(103)-oriented orthorhombic ScAsTe3 surface (Pnma, no. 62); r²SCAN+rVV10; surface energy γ: 0.25 J/m^2
ZrAu3 (Pmmn), (010) surface; r²SCAN+rVV10; surface energy γ: 1.68 J/m^2
(111)-oriented cubic HfNi3 surface (Pm-3m, no. 221), spin-paired calculation; r2SCAN; surface energy γ: 2.15 J/m^2
(102)-oriented tetragonal AlSF surface (I-4m2, no. 119); r2SCAN; surface energy γ: 0.63 J/m^2
(21-30)-oriented hexagonal Dy3NiAl3Ge2 surface (P-62m, no. 189), spin-paired calculation; r2SCAN; surface energy γ: 1.29 J/m^2
PrFeO4 (Cmc21), (130) surface; r2SCAN; surface energy γ: 0.84 J/m^2
(101)-oriented tetragonal Mg2Be8Se7S3 surface (P-4m2, no. 115); r²SCAN+rVV10; surface energy γ: 0.84 J/m^2
(310)-oriented cubic Ti4CO3 surface (Pm-3m, no. 221); r2SCAN; surface energy γ: 1.53 J/m^2